{"compound": "MgTiSnO2(AsO4)2", "space_group": "P-1, #2", "method": "r2SCAN+rVV10, averaged at 300 K", "mean hole mass [mₑ]": 18.87}
{"compound": "KYS2", "space_group": "R-3m, #166", "method": "r2SCAN+rVV10, without spin-orbit coupling, averaged at 300 K, over all directions", "mean hole mass [mₑ]": 0.88}
{"compound": "Li3Zn2Be2Al3S10", "space_group": "P21, #4", "method": "r2SCAN, averaged at 300 K, over all directions", "mean hole mass [mₑ]": 1.67}
{"compound": "SiC", "space_group": "Aem2", "method": "r2SCAN, averaged at 300 K, over all directions", "mean hole mass [mₑ]": 0.92, "experiment": "SiC (α, hexagonal, P63mc): hole mass = 1 m_e"}
{"compound": "Mg3NiO4", "space_group": "Pm-3m, #221", "method": "r2SCAN+U+rVV10, without spin-orbit coupling, averaged at 300 K, over all directions", "mean hole mass [mₑ]": 1.64}
{"compound": "gallium oxide hydroxide", "space_group": "P63mc, #186", "method": "r2SCAN+rVV10, averaged at 300 K", "mean hole mass [mₑ]": 3.38}
{"compound": "CdBeTe2", "space_group": "Pna21, #33", "method": "r2SCAN+rVV10, without spin-orbit coupling, averaged at 300 K, over all directions", "mean hole mass [mₑ]": 0.67}
{"compound": "Mg2ZnO3", "space_group": "Cmcm", "method": "r2SCAN, averaged at 300 K, over all directions", "mean hole mass [mₑ]": 0.86}
{"compound": "Cs3K(TeO3)2", "space_group": "P-1, #2", "method": "r2SCAN+rVV10, without spin-orbit coupling, averaged at 300 K, over all directions", "mean hole mass [mₑ]": 4.72}
{"compound": "rock-salt burnt lime", "method": "r2SCAN+rVV10, without spin-orbit coupling, averaged at 300 K, over all directions", "mean hole mass [mₑ]": 1.39}
{"compound": "Zn2GeO4", "space_group": "R-3", "method": "r2SCAN+rVV10, averaged at 300 K", "mean hole mass [mₑ]": 5.61}
{"compound": "ZnBeO2", "space_group": "Pmc21, #26", "method": "r2SCAN, averaged at 300 K, over all directions", "mean hole mass [mₑ]": 1.65}